Calculated properties

With r2SCAN+rVV10, we obtain for a surface Ru atom (bonded to 9 Ru, and to Ru of the adsorbate; level with the adsorbate-free surface's top heavy atom) beside intact adsorbed RuCp2 on pristine Ru(0001) (coverage 0.99 per nm²) (remark: partly dissociated, with a bond stretched by over 18%; at best metastable, as a reacted form is lower) a shortest bond length Ru-Ru of 2.57 Å, a longest bond length Ru-Ru of 2.77 Å and a bond length Ru-Ru (to the adsorbate) of 2.80 Å.